DFT-r2SCAN run on Ca2LaNbO6 (R3), +2% biaxial strain in the (0001) plane, other dimensions held finished: E(ε) − E(0) = 11.35 meV/atom, mean in-plane normal stress in the tension-positive convention = 6.004 GPa
r²SCAN+rVV10 run on 2H-BaNiO3 (No. 194), ε_[0001] = -3%, uniaxial finished: E(ε) − E(0) = 10.44 meV/atom, uniaxial tensile stress (negative in compression) = -8.696 GPa